With r²SCAN on HSE06 geometries, we obtain for Cr substituting for Al (CrAl) in corundum (Al$_2$O$_3$) (charge +2, spin 1/2, about C1 symmetry, nucleus: Cr with 6 O at 1.68 to 1.98 Å, part of the defect and with the most spin) (remark: not checked against measurements) an eQV_zz/h at the ⁵³Cr nucleus of -26.7 MHz.